{"compound": "ordered In0.625Al0.375P0.875As0.125", "space_group": "No. 160", "system": "neutral In vacancy defect (Vac_{In}) (site 2 of 5), 64-atom cell, from the pure elements", "method": "r²SCAN", "formation energy E_f [eV]": 4.46}
{"compound": "Ti2S3", "space_group": "P-31c", "system": "neutral Ti vacancy (site 3 of 3), 40-atom cell, Ti-rich", "method": "r²SCAN", "formation energy E_f [eV]": 3.67}
{"compound": "Cd7ZnS5Se3", "space_group": "P3m1", "system": "neutral S-on-Se antisite (site 3 of 3), 48-atom cell, from the pure elements", "method": "AM05", "remark": "doubtful: it includes the strain energy of another functional's geometry", "formation energy E_f [eV]": -0.31}
{"compound": "Ga2Al3Sb5", "space_group": "I-4m2", "system": "neutral Ga vacancy, 30-atom cell, from the pure elements", "method": "MACE-MPA-0 (machine-learned potential)", "formation energy E_f [eV]": 1.61}
{"compound": "SnGa3Zn4La2", "space_group": "No. 115", "system": "neutral Zn self-interstitial (Zn_{i}), 30-atom cell, from the pure elements", "method": "PBEsol", "formation energy E_f [eV]": 2.09}
{"compound": "Sn7Si5", "space_group": "No. 6", "system": "neutral Sn antisite on the Si site (Sn_{Si}) (site 4 of 5), 24-atom cell, Si-rich", "method": "optB86b-vdW", "remark": "doubtful: it includes the strain energy of another functional's geometry", "formation energy E_f [eV]": -0.32}
{"compound": "ordered Hg0.875Zn0.125Te", "space_group": "No. 38", "system": "neutral Hg vacancy defect (Vac_{Hg}) (site 4 of 4), 32-atom cell, from the pure elements", "method": "HSE06", "remark": "doubtful: it includes the strain energy of another functional's geometry", "formation energy E_f [eV]": 2.14}
{"compound": "ordered HfAs0.5P0.5", "space_group": "No. 160", "system": "neutral Hf vacancy defect (Vac_{Hf}) (site 2 of 2), 52-atom cell, from the pure elements", "method": "MACE-MPA-0 (machine-learned potential)", "formation energy E_f [eV]": 2.77}
{"compound": "GaAu2Y3Mg3", "space_group": "No. 189", "system": "neutral Ga self-interstitial (Ga_{i}), 27-atom cell, from the pure elements", "method": "r²SCAN", "formation energy E_f [eV]": 1.22}
{"compound": "SnRhIrHf", "space_group": "No. 119", "system": "neutral Sn vacancy defect (Vac_{Sn}), 32-atom cell, from the pure elements", "method": "r²SCAN", "formation energy E_f [eV]": 1.53}
{"compound": "RhCaGeSi2", "space_group": "No. 107", "system": "neutral Ca vacancy defect (Vac_{Ca}), 25-atom cell, from the pure elements", "method": "r²SCAN", "formation energy E_f [eV]": 3.50}
{"compound": "Pb2Ag5O6", "space_group": "No. 162", "system": "neutral Ag vacancy defect (Vac_{Ag}) (6-fold site), 26-atom cell, from the pure elements", "method": "r²SCAN", "formation energy E_f [eV]": 0.54}
{"compound": "Ir2Cu3Al3", "space_group": "P3m1", "system": "neutral Ir vacancy (next to 4 Al and 7 Cu), 32-atom cell, from the pure elements", "method": "vdW-DF", "remark": "doubtful: it includes the strain energy of another functional's geometry", "formation energy E_f [eV]": 0.78}
{"compound": "Al4Ag2MoNb", "space_group": "No. 25", "system": "neutral Mo antisite on the Al site (Mo_{Al}) (site 4 of 4), 32-atom cell, from the pure elements", "method": "mBEEF", "remark": "doubtful: it includes the strain energy of another functional's geometry", "formation energy E_f [eV]": 0.39}
{"compound": "Zn3Cd4S4Se3", "space_group": "No. 160", "system": "neutral Zn self-interstitial (Zn_{i}), 42-atom cell, from the pure elements", "method": "r²SCAN", "formation energy E_f [eV]": 2.53}
{"compound": "Sn3Pb5S8", "space_group": "No. 25", "system": "neutral S vacancy defect (Vac_{S}) (site 2 of 6), 32-atom cell, from the pure elements", "method": "rSCAN", "formation energy E_f [eV]": 2.02}
{"compound": "BiLaO3", "space_group": "No. 148", "system": "neutral Bi vacancy defect (Vac_{Bi}), 30-atom cell, from the pure elements", "method": "r²SCAN", "formation energy E_f [eV]": 4.20}
{"compound": "Ir7Nb", "space_group": "No. 225", "system": "neutral Ir vacancy defect (Vac_{Ir}) (next to 10 Ir and 2 Nb), 32-atom cell, Nb-rich", "method": "LDA+SOC", "remark": "doubtful: it includes the strain energy of another functional's geometry", "formation energy E_f [eV]": 2.38}
{"compound": "WTaC", "space_group": "No. 164", "system": "neutral C vacancy defect (Vac_{C}) (next to 6 W), 48-atom cell, from the pure elements", "method": "HSE06", "remark": "doubtful: it includes the strain energy of another functional's geometry", "formation energy E_f [eV]": 0.48}
{"compound": "Ga9ZrSc2", "space_group": "No. 123", "system": "neutral B interstitial (B_{i}), 48-atom cell, from the pure elements", "method": "LDA", "remark": "doubtful: it includes the strain energy of another functional's geometry", "formation energy E_f [eV]": 1.70}
{"compound": "Al3Mo4", "space_group": "No. 139", "system": "neutral Al vacancy defect (Vac_{Al}) (next to 4 Al and 10 Mo), 35-atom cell, Al-rich", "method": "r²SCAN-L", "remark": "doubtful: it includes the strain energy of another functional's geometry", "formation energy E_f [eV]": 3.19}
{"compound": "AgPd2Sc2", "space_group": "No. 127", "system": "neutral B interstitial (B_{i}), 30-atom cell, from the pure elements", "method": "HSE06", "remark": "doubtful: it includes the strain energy of another functional's geometry", "formation energy E_f [eV]": 1.13}
{"compound": "Pt3S2Se2Te2", "space_group": "P3m1", "system": "neutral S vacancy (site 1 of 2), 36-atom cell, from the pure elements", "method": "rVV10", "formation energy E_f [eV]": 1.52}
{"compound": "Pd6NbMg", "space_group": "No. 123", "system": "neutral Mg vacancy defect (Vac_{Mg}), 32-atom cell, from the pure elements", "method": "HSE06", "remark": "doubtful: it includes the strain energy of another functional's geometry", "formation energy E_f [eV]": 3.75}
{"compound": "SnMo2S6", "space_group": "No. 156", "system": "neutral S vacancy defect (Vac_{S}) (site 4 of 6), 36-atom cell, from the pure elements", "method": "HSE06", "remark": "doubtful: it includes the strain energy of another functional's geometry", "formation energy E_f [eV]": 3.51}
{"compound": "NbCa2N3", "space_group": "No. 36", "system": "neutral H interstitial (H_{i}), 36-atom cell, from the pure elements", "method": "LDA", "remark": "doubtful: it includes the strain energy of another functional's geometry", "formation energy E_f [eV]": 1.01}
{"compound": "Ga3B2As5", "space_group": "No. 44", "system": "neutral As vacancy defect (Vac_{As}) (next to 1 B), 50-atom cell, from the pure elements", "method": "LDA", "remark": "doubtful: it includes the strain energy of another functional's geometry", "formation energy E_f [eV]": 2.82}
{"compound": "AuPd3Mg4", "space_group": "No. 166", "system": "neutral Mg vacancy defect (Vac_{Mg}) (14-fold site), 32-atom cell, from the pure elements", "method": "r²SCAN+SOC", "remark": "doubtful: it includes the strain energy of another functional's geometry", "formation energy E_f [eV]": 2.40}
{"compound": "Al7AgCa2", "space_group": "No. 99", "system": "neutral Ag vacancy defect (Vac_{Ag}), 40-atom cell, from the pure elements", "method": "SevenNet-l3i5 (machine-learned potential)", "formation energy E_f [eV]": 1.08}
{"compound": "SnSc4C2Se", "space_group": "No. 187", "system": "neutral Se antisite on the Sn site (Se_{Sn}), 32-atom cell, from the pure elements", "method": "PBEsol", "formation energy E_f [eV]": -0.72}
{"compound": "Al2B2P3Sb", "space_group": "R3m", "system": "neutral P vacancy (site 3 of 3), 32-atom cell, from the pure elements", "method": "r²SCAN", "formation energy E_f [eV]": 2.67}
{"compound": "InPd2Hf", "space_group": "No. 123", "system": "neutral Hf antisite on the Pd site (Hf_{Pd}), 32-atom cell, from the pure elements", "method": "HSE06", "remark": "doubtful: it includes the strain energy of another functional's geometry", "formation energy E_f [eV]": 1.96}